Compound & Symmetry & Case & Theory & Effective mass of electrons [m_0] \\
\hline
HCl & Pnma, No. 62 & at 3 GPa & SCAN & 0.71 \\